Simulation summary

r2SCAN+D3(BJ) gives Ag₃Pd₅ intermetallic (Cm, monoclinic) (remark: doubtful: it includes the strain energy of another functional's geometry) an energy relative to the Imm2 ordering of -3.783 meV/atom. DFT-LDA gives ordered WS₀.₅Se₁.₅ (P3m1, trigonal) (remark: doubtful: it includes the strain energy of another functional's geometry) an energy relative to the Imm2 ordering of 5.439 meV/atom. MACE-MPA-0 (machine-learned potential) predicts that ordered PbSe₀.₇₅Te₀.₂₅ (Pmmm, orthorhombic) has an energy relative to the Imm2 ordering of -3.680 meV/atom. HSE predicts that CaMg5ZnCu (C2/m) (remark: doubtful: it includes the strain energy of another functional's geometry) has an energy relative to the Imm2 ordering of 1.153 meV/atom. GGA-PBEsol predicts that RbKMg₂BiSb (Amm2, orthorhombic) has an energy relative to the Imm2 ordering of -0.272 meV/atom. revTPSS gives Ti₃Pt₂NiSi₃ (titanium platinum nickel silicide) (Cm, monoclinic) (remark: doubtful: it includes the strain energy of another functional's geometry) an energy relative to the Imm2 ordering of 2.167 meV/atom.